| formula | symmetry | theory | total magnetic moment per atom [μB/atom] |
|---|---|---|---|
| Sc₃Ti₅SbO₁₆ | No. 12 | r2SCAN | 0.00 |